Relaxed structures from a DFT study of HCl adsorbed on Ni-terminated δ-Ni2Si(100) (axes b < a < c) precovered with 3.8 SiCl per nm²

They can include metastable forms and reference structures, such as a clean host or a free molecule. Learned potentials proposed many of the starting structures, and made any amorphous part.

A slab (Cl5HNi48Si28), relaxed in rev-vdW-DF2 with the first 32 atoms held:
82
Lattice="10.2355 0 0 -0.551 10.2207 0 0 0 22.5" pbc="T T F"
Ni 0.311 1.679 6
Ni 7.85 4.234 6
Ni 5.154 6.789 6
Ni 2.457 9.344 6
Ni 4.737 0.949 6.646
Ni 2.041 3.504 6.646
Ni 9.58 6.059 6.646
Ni 6.883 8.614 6.646
Si 9.008 0.055 6.872
Si 6.311 2.61 6.872
Si 3.615 5.165 6.872
Si 0.918 7.72 6.872
Si 2.542 1.332 7.232
Si -0.155 3.887 7.232
Si 7.384 6.443 7.232
Si 4.687 8.998 7.232
Ni 8.507 2.226 7.459
Ni 5.81 4.782 7.459
Ni 3.114 7.337 7.459
Ni 0.417 9.892 7.459
Ni 6.777 0.401 8.104
Ni 4.081 2.956 8.104
Ni 1.384 5.511 8.104
Ni 8.923 8.067 8.104
Ni 0.762 2.154 8.508
Ni 8.3 4.709 8.508
Ni 5.604 7.264 8.508
Ni 2.907 9.819 8.508
Ni 9.268 0.329 9.154
Ni 6.571 2.884 9.154
Ni 3.874 5.439 9.154
Ni 1.178 7.994 9.154
Si 2.308 3.767 9.331
Si 9.831 6.32 9.316
Si 7.128 8.893 9.305
Si 4.999 1.229 9.378
Si 3.373 7.605 9.706
Si 0.672 10.164 9.713
Si 8.741 2.461 9.795
Si 6.027 5.038 9.803
Ni 0.093 4.14 9.928
Ni 7.625 6.7 9.915
Ni 2.781 1.58 9.963
Ni 4.917 9.249 9.959
Ni 4.514 3.385 10.539
Ni 7.163 0.854 10.589
Ni 1.94 5.955 10.582
Ni 9.339 8.616 10.553
Ni 7.867 4.264 11.03
Ni 2.436 9.315 11.04
Ni 0.356 1.587 11.106
Ni 5.017 6.817 11.146
Ni 6.882 8.585 11.529
Ni 4.692 0.89 11.619
Ni 2.018 3.528 11.567
Ni 9.516 5.989 11.562
Si 0.868 7.66 11.701
Si 8.968 0.005 12.152
Ni 8.471 2.217 12.225
Si -0.15 3.808 12.236
Ni 5.787 4.723 12.247
Si 7.28 6.434 12.216
Si 2.482 1.375 12.27
Si 6.221 2.501 12.286
Si 3.563 5.137 12.267
Si 4.734 8.956 12.28
Ni 0.452 9.826 12.608
Ni 3.04 7.408 12.689
Ni 4.029 2.943 12.895
Ni 8.868 7.995 12.931
Ni 6.805 0.344 12.989
Ni 1.31 5.494 12.978
Si 2.312 9.256 13.736
Si 9.711 6.235 14.029
Si 0.034 8.635 14.548
Si 1.838 6.942 14.618
Cl 6.964 0.245 15.31
Cl 3.675 0.087 15.356
H 8.243 0.016 15.543
Cl 8.754 5.253 15.588
Cl 9.698 9.515 16.363
Cl 2.62 6.538 16.483

A slab (Cl5HNi48Si28), relaxed in rev-vdW-DF2 with the first 32 atoms held:
82
Lattice="10.2355 0 0 -0.551 10.2207 0 0 0 22.5" pbc="T T F"
Ni 0.311 1.679 6
Ni 7.85 4.234 6
Ni 5.154 6.789 6
Ni 2.457 9.344 6
Ni 4.737 0.949 6.646
Ni 2.041 3.504 6.646
Ni 9.58 6.059 6.646
Ni 6.883 8.614 6.646
Si 9.008 0.055 6.872
Si 6.311 2.61 6.872
Si 3.615 5.165 6.872
Si 0.918 7.72 6.872
Si 2.542 1.332 7.232
Si -0.155 3.887 7.232
Si 7.384 6.443 7.232
Si 4.687 8.998 7.232
Ni 8.507 2.226 7.459
Ni 5.81 4.782 7.459
Ni 3.114 7.337 7.459
Ni 0.417 9.892 7.459
Ni 6.777 0.401 8.104
Ni 4.081 2.956 8.104
Ni 1.384 5.511 8.104
Ni 8.923 8.067 8.104
Ni 0.762 2.154 8.508
Ni 8.3 4.709 8.508
Ni 5.604 7.264 8.508
Ni 2.907 9.819 8.508
Ni 9.268 0.329 9.154
Ni 6.571 2.884 9.154
Ni 3.874 5.439 9.154
Ni 1.178 7.994 9.154
Si 5.003 1.207 9.323
Si 2.288 3.766 9.315
Si 9.822 6.335 9.325
Si 7.138 8.883 9.373
Si 6.065 5.035 9.742
Si 3.358 7.611 9.739
Si 8.745 2.473 9.787
Si 0.644 10.133 9.79
Ni 2.789 1.586 9.913
Ni 0.092 4.144 9.931
Ni 7.621 6.692 9.963
Ni 4.923 9.256 9.977
Ni 7.219 0.826 10.536
Ni 1.773 6.037 10.527
Ni 4.577 3.363 10.576
Ni 9.316 8.52 10.591
Ni 0.357 1.734 11.039
Ni 5.181 6.819 10.993
Ni 7.841 4.259 11.067
Ni 2.49 9.323 11.068
Ni 4.701 0.937 11.585
Ni 2.044 3.481 11.587
Ni 9.566 6.039 11.563
Ni 6.862 8.576 11.622
Si 3.608 5.186 11.674
Si 6.343 2.594 12.049
Si 0.858 7.687 12.141
Si 2.509 1.292 12.206
Si -0.206 3.897 12.246
Ni 0.386 9.891 12.237
Ni 8.53 2.168 12.266
Si 7.368 6.41 12.31
Si 4.683 8.931 12.311
Si 8.389 10.17 12.296
Ni 5.75 4.778 12.404
Ni 3.1 7.299 12.417
Ni 6.716 0.396 12.921
Ni 1.369 5.486 12.937
Ni 8.936 8.012 13.005
Ni 4.047 2.907 13.06
Si 5.005 1.169 14.048
Si 2.254 3.793 14.06
Si 4.775 4.66 14.423
Si 2.991 6.255 14.399
Cl 9.097 7.904 15.325
Cl 4.07 0.233 15.648
Cl 1.333 2.838 15.65
H 0.129 7.601 15.559
Cl 2.236 7.025 16.224
Cl 5.644 4.258 16.269

A slab (Cl4Ni48Si28), relaxed in rev-vdW-DF2 with the first 32 atoms held:
80
Lattice="10.2355 0 0 -0.551 10.2207 0 0 0 22.5" pbc="T T F"
Ni 0.311 1.679 6
Ni 7.85 4.234 6
Ni 5.154 6.789 6
Ni 2.457 9.344 6
Ni 4.737 0.949 6.646
Ni 2.041 3.504 6.646
Ni 9.58 6.059 6.646
Ni 6.883 8.614 6.646
Si 9.008 0.055 6.872
Si 6.311 2.61 6.872
Si 3.615 5.165 6.872
Si 0.918 7.72 6.872
Si 2.542 1.332 7.232
Si -0.155 3.887 7.232
Si 7.384 6.443 7.232
Si 4.687 8.998 7.232
Ni 8.507 2.226 7.459
Ni 5.81 4.782 7.459
Ni 3.114 7.337 7.459
Ni 0.417 9.892 7.459
Ni 6.777 0.401 8.104
Ni 4.081 2.956 8.104
Ni 1.384 5.511 8.104
Ni 8.923 8.067 8.104
Ni 0.762 2.154 8.508
Ni 8.3 4.709 8.508
Ni 5.604 7.264 8.508
Ni 2.907 9.819 8.508
Ni 9.268 0.329 9.154
Ni 6.571 2.884 9.154
Ni 3.874 5.439 9.154
Ni 1.178 7.994 9.154
Si 5.003 1.205 9.323
Si 2.287 3.769 9.321
Si 9.821 6.339 9.347
Si 7.14 8.879 9.38
Si 6.066 5.035 9.742
Si 3.354 7.609 9.74
Si 8.748 2.472 9.784
Si 0.651 10.136 9.791
Ni 2.789 1.588 9.913
Ni 0.093 4.148 9.938
Ni 7.621 6.691 9.983
Ni 4.92 9.253 9.979
Ni 7.226 0.821 10.534
Ni 1.764 6.053 10.55
Ni 9.333 8.529 10.543
Ni 4.57 3.358 10.569
Ni 0.361 1.731 11.043
Ni 5.177 6.818 10.99
Ni 7.854 4.26 11.053
Ni 2.479 9.305 11.084
Ni 4.695 0.925 11.583
Ni 2.037 3.487 11.598
Ni 9.572 6.04 11.593
Ni 6.849 8.577 11.625
Si 3.605 5.183 11.668
Si 6.344 2.585 12.029
Si 2.5 1.283 12.202
Si 0.858 7.685 12.219
Ni 0.369 9.881 12.25
Ni 8.531 2.172 12.259
Si -0.202 3.899 12.257
Si 7.36 6.4 12.335
Si 4.674 8.926 12.316
Si 8.38 10.175 12.313
Ni 5.754 4.766 12.367
Ni 3.107 7.282 12.437
Ni 6.71 0.397 12.921
Ni 8.903 8.013 12.914
Ni 4.048 2.898 13.044
Ni 1.373 5.487 12.982
Si 5.013 1.185 14.053
Si 2.272 3.781 14.074
Si 4.814 4.635 14.396
Si 3.042 6.238 14.432
Cl 4.131 0.281 15.689
Cl 1.369 2.809 15.658
Cl 5.726 4.223 16.214
Cl 2.528 7.007 16.286
